We ran PBEsol on the band of the antisymmetric C-H stretch of CH3 bonded to N (the lower in wavenumber of 2 such; 2 modes per cell) at the reacting site after the step N-Hf(NH2)(NMe2)2* + NH3 → N-Hf(NH2)2(NMe2)* + HNMe2 (earlier: Hf(NMe2)4 binds at N-H and loses NMe2 as HNMe2, then NH3 replaces the grafted group's NMe2 with NH2, releasing HNMe2) on β-Si$_{3}$N$_{4}$(0001) with surface densities of 6.0 nm⁻² for NH$_{2}$ and 6.0 nm⁻² for NH (1.5 nm² cell) (remark: not checked against measurements; another conformer than in r2SCAN+rVV10; the product may have lower forms) and found that its infrared intensity (per cell, field normal to the surface) is 82 km/mol.